At the r²SCAN+rVV10 level, zirconium-doped wurtzite Zn$_{0.67}$Mg$_{0.33}$O (2.08% of the cation sites) with 2.08% compensating cation vacancies (fully relaxed, single Zn$_{30}$Mg$_{16}$ZrO$_{48}$ SQS) shows an effective coordination number of O of 3.9 and an average length of bonds to O of 1.970 Å. According to r²SCAN+rVV10, the reaction MoCp2H2 → MoH(C5H5)2* + H* (MoCp2H2 = bis(cyclopentadienyl)dihydridomolybdenum) at a full inhibitor layer of butanethiol (bound by BuSH → C4H9* + S* + ½ H2; 2.7 per nm²) on bare W(110) (1.48 nm² cell) (remark: a spectator ligand has slipped on or left its metal; an unconfirmed saddle; the inhibitors move aside, over an unknown barrier) has a transition-state Bader charge of the reacting W atom of 0.36 e, a transition-state Bader charge of the reacting Mo atom of 1.19 e and a transition-state Bader charge of the reacting H atom of -0.38 e. At the r²SCAN+rVV10//rev-vdW-DF2 level, the reaction 3 Mo((CH3)3CN)2(N(CH3)2)2(g) + SiH3CH3(g) → Mo3Si(s) + 6 CH3C(CH2)CH3(g) + 6 CH3NCH2(g) + HCN(g) + 17/2 H2(g) + 5/2 N2(g) (remark: this method missed its lab check, putting depositions too far uphill) shows a reaction energy from total electronic energies of 13.91 eV, a reaction free energy at 200 °C with each gas at 1 bar of -2.42 eV, a reaction free energy at 300 °C with each gas at 1 bar of -5.29 eV and a reaction free energy at 400 °C with each gas at 1 bar of -8.18 eV. At the HSE06 hybrid DFT level, interstitial Fe (Fe$_{\mathrm{i}}$) in cubic diamond (C) shows a d$_{NN}$(Fe–C) at q = +2 of 1.74 Å, a d$_{NN}$(Fe–C) at q = +1 of 1.73 Å, a d$_{NN}$(Fe–C) at q = 0 of 1.71 Å, a d$_{NN}$(Fe–C) at q = -1 of 1.69 Å and a d$_{NN}$(Fe–C) at q = -2 of 1.66 Å. According to r2SCAN meta-GGA, an O atom (bonded to 1 In, 1 Ga and 1 Zn; 2.60 Å from the defect) at interstitial H (charge -1; as a hydroxyl; nearest metals Zn at 2.4 Å, Ga at 2.5 Å, Zn at 2.6 Å, In at 2.8 Å and In at 3.0 Å) in a-In–Ga–Zn–O with cation ratio In:Ga:Zn = 5:1:6 (remark: not checked against measurements; a learned potential made the glass; it may ionize in a larger cell; metals trap two of the electrons, and in HSE06 such forms are almost never as stable as charge +1; without the cell's charged background, about 0.2 eV higher per unit of positive charge; with the core hole its sign may differ) has a ΔE$_{B}$(O 1s, initial state) with respect to the pristine-film O average of 0.35 eV and an initial-state O 1s core-level shift (CLS) from the same atom's binding energy in the pristine structure of -0.09 eV. At the r²SCAN+rVV10 level, the intermediate structure of parallel bilayer MoSe$_{2}$ halfway between the AbA BcB and AbA CaC configurations (stacking written from the bottom layer up, anion sites capitalized, field D/ε0 applied normal to the layers, positive toward the top, no relaxation in the field) (remark: not checked against measurements) shows an energy relative to AbA BcB stacking under an applied field of 2 V/nm of 14.61 meV per unit cell. At the HISS level, near-interfacial V_O defect with one N atom added, a-Al$_{2}$O$_{3}$ on a-InGaZnO$_{4}$ (2.0 Å into the a-Al$_{2}$O$_{3}$ from interface 2) (remark: one site in one model; a lower structure may be missing; not checked against measurements) shows a nitrogen binding energy (positive when bound, relative to the free atom) for E$_{F}$ at the bottom of the conduction band of amorphous InGaZnO$_{4}$ of 3.93 eV. At the ωB97M-V//r²SCAN+rVV10 level, the reaction O-H* + Ru(tmm)(CO)3 → O-Ru(CO)3(tmm·H)* (Ru(tmm)(CO)3 = tricarbonyl(trimethylenemethane)ruthenium) at a full inhibitor layer of butylphosphonic acid (bound by BuPO3H2 + OH* → PC4H10O3* + H2O; 0.7 per nm²) on methylated amorphous SiO$_{2}$ with 2.8 Si-CH$_{3}$/nm² and 1.4 OH/nm² (model of SiOCH) (supercell area of 1.45 nm²) (remark: not checked against measurements; one patch of a glass that a learned potential made; the slab may have a lower form) shows an apparent barrier (transition state vs. separated reactants) of 1.08 eV, an activation energy from the adsorbed state of 1.73 eV, an inhibitor-induced shift in transition-state energy (inhibited minus uninhibited surface, each at its best site) of 0.45 eV and a final-state energy with products adsorbed, relative to reactants at infinite separation of -0.22 eV. At the CCSD(T)//ωB97X-D3(BJ) level, the gas-phase ion-pair formation e⁻ + pyrazine → C4H3N2⁺ (SMILES [c]1cnccn1) + H⁻ + e⁻ (remark: not checked against measurements) shows a thermochemical threshold at 0 K of 11.79 eV. According to optB88-vdW//rev-vdW-DF2, decomposition of adsorbed CH$_{3}$CH to adsorbed CH$_{3}$ and adsorbed CH on the Ir(111) surface (remark: the same calculation in rev-vdW-DF2 missed its lab check) has a reaction barrier measured from the adsorbed reactant of 0.97 eV. At the rev-vdW-DF2 level, Ru grown pseudomorphically on Ni(111) (remark: the same calculation in r2SCAN+rVV10 missed its lab check on wetting) shows a film growth energy per atom for ML 1 with unstrained bulk metal as the reference (negative sign = wetting) of 0.73 eV, a differential formation energy per atom of monolayer 2 (reference: unstrained bulk metal) of 0.62 eV, a differential formation energy per atom of monolayer 3 (reference: unstrained bulk metal) of 0.66 eV, a first-monolayer wetting energy per unit area relative to the bulk metal (negative = wetting) of 2.22 J/m², an adsorption energy per atom of the first monolayer, free-atom reference (positive = exothermic) of 6.43 eV and a first-monolayer subsurface energy relative to the surface overlayer, per atom (negative if burial is favoured) of -0.03 eV. At the DFT (PBEsol) level, alpha-AuSe (space group C2/m) (r2SCAN structure, axes b < c < a) (remark: without dispersion, so weakly bound layers or chains may lie too far apart) shows a v$_{F}$ (Fermi-surface average) of 5.04 ×10⁵ m/s. At the transition-state theory on r²SCAN+rVV10 level, MoCl5 adsorbed on a full inhibitor layer of butanethiol (bound by BuSH → C4H9S* + ½ H2; 5.7 per nm²), less one molecule per cell, on bare Ru(0001) (1.57 nm² cell) (remark: not checked against measurements; it binds more strongly between the inhibitors; the adsorbed precursor is ionized, so this holds only at about one per cell; with estimated vibrations) shows an Arrhenius E$_{a}$ for molecular desorption at 400 °C of 1.96 eV, a log10 of the pre-exponential factor for molecular desorption in s⁻¹ at 400 °C of 16.8, a log10 k$_{des}$ (k$_{des}$ in s⁻¹) for desorption of the intact molecule at 250 °C of -2.1, a log10 k$_{des}$ (k$_{des}$ in s⁻¹) for desorption of the intact molecule at 400 °C of 2.1 and a log10 k$_{des}$ (k$_{des}$ in s⁻¹) for desorption of the intact molecule at 550 °C of 4.8. According to r²SCAN+rVV10, SiMe2(NMe2)2 adsorbed on TiN(111), with a full layer of O in the places of the next N, and H on one O in three (coverage 1.08 per nm², reacted: SiC6H19N2 (with H from the surface, unbound)) (remark: not checked against measurements; an idealized termination; other products may be lower) has an energy of reactive adsorption from the gas phase, negative for exothermic adsorption of -1.27 eV. According to HSE06 hybrid DFT, O atom occupying the B lattice site of a freestanding h-BN single layer (remark: the same atoms are lower as another defect; such values missed their lab check) has a charge-state transition level (0/+1) referenced to the VBM of 0.32 eV, a vacuum-aligned ε(+1/0) of -6.25 eV, an acceptor ionization energy (-1/0) of 3.53 eV and a vacuum-aligned ε(0/-1) of -3.04 eV. According to DD-PBE0 on HSE06 geometries, interstitial Os (Os$_{\mathrm{i}}$) in Si-I (charge +1, spin 1/2, about D2d symmetry, nucleus: Si with 4 Si at 2.35 Å, 5.95 Å from the atom with the most spin, mean of 4 alike) (remark: sensitive to the k-mesh) has an atomic spin population (Voronoi partitioning) of 0.008 electrons.